LiGdTe2 [R-3m] by r2SCAN meta-GGA -> volume 29.5 Å^3/atom
ZrPtAl [P6̄2m, hexagonal] by r2SCAN meta-GGA -> Wulff shape elongation 1, flatness of the Wulff polyhedron 1.02, percentage area of the main crystallographic form in the equilibrium habit 46 %, mean surface energy of the equilibrium morphology 1.862 J/m^2, ΔEf (5 nm particle) -0.884 eV/atom, sphericity of the equilibrium crystal shape 0.96
Lu5Ge3 [P63/mcm], (11-22) surface by r2SCAN meta-GGA -> surface energy σ 1.37 J/m^2
TcAl₆ [Cmcm, orthorhombic] by r2SCAN meta-GGA -> net transport spin polarization along the majority-spin direction 0.00 %, minimum directional plasma frequency 2.49 eV, maximum plasma frequency over all directions 3.72 eV, ρ0λ 27.5 10⁻¹⁶ Ω m², ρ × λ (best axis) 22.4 10⁻¹⁶ Ω m², resistivity times electron mean free path along the axis where the product is largest 46.7 10⁻¹⁶ Ω m²
PdIn31S32 [Cm] by r2SCAN meta-GGA -> E_f -0.67 eV/atom
La8Ge5Bi [I-4], interstitial Zn by r2SCAN meta-GGA -> E_bind (single Zn interstitial) -1.14 eV, single-Zn insertion potential -0.57 V, excess volume of the cell with one added Zn atom over the pristine cell 9.6 Å³, net cell magnetic moment change ΔM for one added Zn atom 1.44 μB
chalcopyrite TlCuS2 [I-42d] by r²SCAN+rVV10 -> total magnetic moment per atom 0.00 Bohr magnetons per atom
V₆ReGa (1 1 0) [Pm3̄, cubic] by r2SCAN meta-GGA -> work function φ 3.87 eV